Computed values

rhombohedral PbCdSe2 (R-3m) / DFT (r2SCAN) / electron effective mass: 0.20 mₑ
tetragonal ScAg2 (I4/mmm) / DFT (PBE) / density of states N(E) averaged over approximately EF ± 0.2 eV: 0.416 states/eV per atom / avg. Fermi velocity vF: 5.059 10⁵ m/s / ħω_p (directional average): 4.287 eV / in-plane Drude plasma frequency: 4.357 eV / intraband plasma frequency ωp (E ∥ c): 4.145 eV / direction-averaged ρλ: 16.26 10⁻¹⁶ Ω m²
trigonal InGaAlAs3 (P3m1), on the lattice of InGaAlP3 / DFT (PBEsol) / lowest q = 0 optical phonon frequency ν_opt (minus sign if imaginary): 31.26 cm-1
cubic ordered BaHf0.5Ti0.5O3 (Fm-3m) / PBE0 / calculated band gap Eg: 4.56 eV; vs experimental value: BaHf0.5Ti0.5O3 (alloy, amorphous): optical gap = 4.6 eV (film, spectroscopic ellipsometry)